Calculated properties

reaction Ni(tmeda)Cl2(g) + 1/2 CH3OH(g) → Ni(s) + tmeda(g) + 1/2 CO(g) + 2 HCl(g), tmeda: tetramethylethylenediamine | ωB97M-V with measured sublimation enthalpies (remark: this method missed its lab check) | enthalpy of reaction at 298 K 1.67 eV
reaction of W(CO)₆ gas with 6 O₃ gas to form solid tungsten, 6 CO₂(g) and 6 O₂(g) | CCSD(T) with measured sublimation enthalpies | enthalpy of reaction at 298 K -23.91 eV
the reaction 5 MoBr4(g) + 29/3 SiH3CH3(g) → Mo5Si3(s) + 20/3 SiBr3CH3(g) + 13 H2(g) + 3 CH4(g) | ωB97M-V with measured sublimation enthalpies and rev-vdW-DF2's formation energy of the solid (remark: this method missed its lab check) | enthalpy of reaction at 298 K -22.23 eV
reaction CoCp(CO)2(g) + 6 O2(g) → Co(s) + 7 CO2(g) + 5/2 H2(g) | ωB97M(2) with measured sublimation enthalpies (remark: the same calculation in ωB97M-V missed its lab check) | enthalpy of reaction at 298 K -24.29 eV
the reaction Rh(CH2CHCH2)(CO)2(g) + 21/4 O2(g) → Rh(s) + 5 CO2(g) + 5/2 H2O(g) | ωB97M-V with measured sublimation enthalpies (remark: this method missed its lab check) | enthalpy of reaction at 298 K -24.49 eV
reaction TiCpCl3(g) + 7 SiH2I2(g) → TiSi2(s) + 7/2 SiI4(g) + 3/2 SiCl2(g) + 5/2 C2H2(g) + 7 H2(g) | ωB97M(2) with measured sublimation enthalpies and rev-vdW-DF2's formation energy of the solid (remark: the same calculation in ωB97M-V missed its lab check) | enthalpy of reaction at 298 K 7.12 eV
reaction MoCp2Cl2(g) + 2 chd(g) → Mo(s) + 2 C6H6(g) + 2 CpH(g) + 2 HCl(g), chd: 1,3-cyclohexadiene | ωB97M(2) with measured sublimation enthalpies (remark: the same calculation in ωB97M-V missed its lab check) | enthalpy of reaction at 298 K 0.70 eV